{"compound": "LiBC2O4F2·2H2O", "space_group": "P21/c", "method": "r2SCAN + spin-orbit coupling", "valence-band spin splitting [meV]": 0.00, "spin-splitting parameter α of the valence band [eV Å]": 0.00, "spin-splitting energy ΔE (CB) [meV]": 0.00, "conduction-band spin-splitting constant α [eV Å]": 0.00}
{"compound": "ZrCuRbS3", "space_group": "Cmcm", "method": "r2SCAN + spin-orbit coupling", "valence-band spin splitting [meV]": 0.00, "spin-splitting parameter α of the valence band [eV Å]": 0.00, "spin-splitting energy ΔE (CB) [meV]": 0.00, "conduction-band spin-splitting constant α [eV Å]": 0.00}
{"compound": "GaLi2BS4", "space_group": "I-4", "method": "r2SCAN + spin-orbit coupling", "valence-band spin splitting [meV]": 0.00, "spin-splitting parameter α of the valence band [eV Å]": 0.05, "spin-splitting energy ΔE (CB) [meV]": 0.00}
{"compound": "HfPdSe2", "space_group": "P21/c", "method": "r2SCAN + spin-orbit coupling", "valence-band spin splitting [meV]": 0.00, "spin-splitting parameter α of the valence band [eV Å]": 0.00, "spin-splitting energy ΔE (CB) [meV]": 0.00, "conduction-band spin-splitting constant α [eV Å]": 0.00}
{"compound": "InLaSr2Se4", "space_group": "P2/m", "method": "r2SCAN + spin-orbit coupling", "valence-band spin splitting [meV]": 0.00, "spin-splitting parameter α of the valence band [eV Å]": 0.00, "spin-splitting energy ΔE (CB) [meV]": 0.00, "conduction-band spin-splitting constant α [eV Å]": 0.00}
{"compound": "Ga2BaI8", "space_group": "C2/m", "method": "r2SCAN + spin-orbit coupling", "valence-band spin splitting [meV]": 0.00, "spin-splitting parameter α of the valence band [eV Å]": 0.00, "spin-splitting energy ΔE (CB) [meV]": 0.00, "conduction-band spin-splitting constant α [eV Å]": 0.00}
{"compound": "ThIn2BaCl8", "space_group": "Pmmm", "method": "r2SCAN + spin-orbit coupling", "valence-band spin splitting [meV]": 0.00, "spin-splitting parameter α of the valence band [eV Å]": 0.00, "spin-splitting energy ΔE (CB) [meV]": 0.00, "conduction-band spin-splitting constant α [eV Å]": 0.00}
{"compound": "C10H13NO5", "space_group": "P-1", "method": "r2SCAN + spin-orbit coupling", "valence-band spin splitting [meV]": 0.00, "spin-splitting parameter α of the valence band [eV Å]": 0.00, "spin-splitting energy ΔE (CB) [meV]": 0.00, "conduction-band spin-splitting constant α [eV Å]": 0.00}
{"compound": "UCa3P4", "space_group": "P2/c", "method": "r2SCAN + spin-orbit coupling", "valence-band spin splitting [meV]": 0.00, "spin-splitting parameter α of the valence band [eV Å]": 0.00, "spin-splitting energy ΔE (CB) [meV]": 0.00, "conduction-band spin-splitting constant α [eV Å]": 0.00}
{"compound": "C14H9IN2", "space_group": "P-1", "method": "r2SCAN + spin-orbit coupling", "valence-band spin splitting [meV]": 0.00, "spin-splitting parameter α of the valence band [eV Å]": 0.00, "spin-splitting energy ΔE (CB) [meV]": 0.00, "conduction-band spin-splitting constant α [eV Å]": 0.00}
{"compound": "LiIrCdH6", "space_group": "F-43m", "method": "r2SCAN + spin-orbit coupling", "valence-band spin splitting [meV]": 27, "spin-splitting energy ΔE (CB) [meV]": 0.00, "conduction-band spin-splitting constant α [eV Å]": 0.07}
{"compound": "Ca6N3IF2", "space_group": "P-3m1", "method": "r2SCAN + spin-orbit coupling", "valence-band spin splitting [meV]": 0.00, "spin-splitting parameter α of the valence band [eV Å]": 0.00, "spin-splitting energy ΔE (CB) [meV]": 0.00, "conduction-band spin-splitting constant α [eV Å]": 0.00}
{"compound": "C34H38N4O2", "space_group": "P-1", "method": "r2SCAN + spin-orbit coupling", "valence-band spin splitting [meV]": 0.00, "spin-splitting parameter α of the valence band [eV Å]": 0.00, "spin-splitting energy ΔE (CB) [meV]": 0.00, "conduction-band spin-splitting constant α [eV Å]": 0.00}
{"compound": "ScZnKCl6", "space_group": "P-31c", "method": "r2SCAN + spin-orbit coupling", "valence-band spin splitting [meV]": 0.00, "spin-splitting parameter α of the valence band [eV Å]": 0.00, "spin-splitting energy ΔE (CB) [meV]": 0.00, "conduction-band spin-splitting constant α [eV Å]": 0.00}
{"compound": "gamma-InSe", "space_group": "R3m", "method": "r2SCAN + spin-orbit coupling", "valence-band spin splitting [meV]": 1, "spin-splitting parameter α of the valence band [eV Å]": 0.06, "spin-splitting energy ΔE (CB) [meV]": 0.00}
{"compound": "CdPb3Cl8", "space_group": "C222", "method": "r2SCAN + spin-orbit coupling", "valence-band spin splitting [meV]": 0.00, "spin-splitting energy ΔE (CB) [meV]": 6, "conduction-band spin-splitting constant α [eV Å]": 0.32}
{"compound": "RhAgCl4", "space_group": "C2/m", "method": "r2SCAN + spin-orbit coupling", "valence-band spin splitting [meV]": 0.00, "spin-splitting parameter α of the valence band [eV Å]": 0.00, "spin-splitting energy ΔE (CB) [meV]": 0.00, "conduction-band spin-splitting constant α [eV Å]": 0.00}
{"compound": "Tl2TeS8", "space_group": "P-1", "method": "r2SCAN + spin-orbit coupling", "valence-band spin splitting [meV]": 0.00, "spin-splitting parameter α of the valence band [eV Å]": 0.00, "spin-splitting energy ΔE (CB) [meV]": 0.00, "conduction-band spin-splitting constant α [eV Å]": 0.00}
{"compound": "Sn2TlKBr6", "space_group": "R3", "method": "r2SCAN + spin-orbit coupling", "valence-band spin splitting [meV]": 30, "spin-splitting parameter α of the valence band [eV Å]": 0.42, "spin-splitting energy ΔE (CB) [meV]": 130, "conduction-band spin-splitting constant α [eV Å]": 0.84}
{"compound": "LiSi2N3", "space_group": "Cmc21", "method": "r2SCAN + spin-orbit coupling", "valence-band spin splitting [meV]": 1, "spin-splitting energy ΔE (CB) [meV]": 0.00}
{"compound": "C2H5KN3O4PS", "space_group": "P-1", "method": "r2SCAN + spin-orbit coupling", "valence-band spin splitting [meV]": 0.00, "spin-splitting parameter α of the valence band [eV Å]": 0.00, "spin-splitting energy ΔE (CB) [meV]": 0.00, "conduction-band spin-splitting constant α [eV Å]": 0.00}
{"compound": "Bi2CaO4", "space_group": "Imma", "method": "r2SCAN + spin-orbit coupling", "valence-band spin splitting [meV]": 0.00, "spin-splitting parameter α of the valence band [eV Å]": 0.00, "spin-splitting energy ΔE (CB) [meV]": 0.00, "conduction-band spin-splitting constant α [eV Å]": 0.00}
{"compound": "C6H6O7", "space_group": "P212121", "method": "r2SCAN + spin-orbit coupling", "valence-band spin splitting [meV]": 1, "spin-splitting energy ΔE (CB) [meV]": 0.00}
{"compound": "PdRb2O2", "space_group": "Immm", "method": "r2SCAN + spin-orbit coupling", "valence-band spin splitting [meV]": 0.00, "spin-splitting parameter α of the valence band [eV Å]": 0.00, "spin-splitting energy ΔE (CB) [meV]": 0.00, "conduction-band spin-splitting constant α [eV Å]": 0.00}